Calculations on trimethoxy(phenyl)silane adsorbed on Cu(111) (clean surface) (surface cell area 1.48 nm²) with r²SCAN+rVV10 yield a shortest distance from the molecule's C to the surface's Cu of 2.20 Å and a net Bader charge of the adsorbed molecule of -0.25 e.